Calculated properties

DFT (r2SCAN) run on W3NiGa2C in Fd-3m, (100)-oriented surface, spin-restricted finished: surface energy γ = 2.42 J/m^2
DFT (r2SCAN) run on PbAl4O8 in C2/m finished: ΔEf = -2.70 eV per atom
DFT (r2SCAN) run on NaPt2Au3O6 in C2/m, (13-1)-oriented surface finished: surface energy γ = 1.03 J/m^2
DFT (r2SCAN) run on RhPO4 (rhodium orthophosphate) in Cmcm finished: ΔEf = -1.71 eV per atom